r2SCAN on r2SCAN+rVV10 geometries predicts that a free-standing (011) film of 8 cation layers cut from polar orthorhombic (Pca21) Hf0.5Zr0.5O2 (polar axis c, Hf and Zr in alternate planes, at -1.5% biaxial strain, with 1 × (OH⁻ added on the positive face and H⁺ added on the negative face) per 36 Å² cell) (remark: not checked against measurements; sensitive to the arrangement of H) has a vacuum level at the polarization's positive face minus that at its negative face of 0.93 eV.
r2SCAN+rVV10 predicts that a free-standing (001) slab of polar orthorhombic (Pca21) ZrO2 with 6 cation layers (polar axis c, with 2 H2O taken up on each face per 27 Å² cell, faces named by its polarization as cut) (remark: not checked against measurements; the film left that phase as it relaxed, and what it became depends on the search; sensitive to the arrangement of H) has a vacuum level at the polarization's positive face minus that at its negative face of -0.34 eV.